Simulation summary

bare (010) β-Ga2O3, Ga atom (in C4H10Ga; bonded to 2 C, and to 2 O of the surface) of reacted GaEt3 (split into C4H10Ga (on O) and C2H5 (on Ga)), surface coverage 0.73 nm⁻²; r2SCAN on r2SCAN+rVV10 geometries (remark: the surface is metastable, as it has a lower form; other products may be lower); atoms-in-molecules (AIM) charge on Ga in the ground state: 1.47 e; Bader charge on Ga in the core-hole state, including the charge of the hole: 1.77 e; number of electrons gained by the adsorbate on core-hole formation from Bader analysis, which overestimates the charge transfer: 0.26